First-principles data

Calculations on the gas-phase reaction Sc(OtBu)3 → Sc(OtBu)2 + OtBu with a collision-limit estimate on CCSD(T)//PBE0-D3(BJ) (remark: not checked against measurements) yield a log10 of the upper-bound first-order rate constant (s⁻¹) in the high-pressure limit at 200 °C of -36.4, a log10 of the upper-bound first-order rate constant (s⁻¹) in the high-pressure limit at 300 °C of -26.7 and a log10 of the upper-bound first-order rate constant (s⁻¹) in the high-pressure limit at 400 °C of -19.9.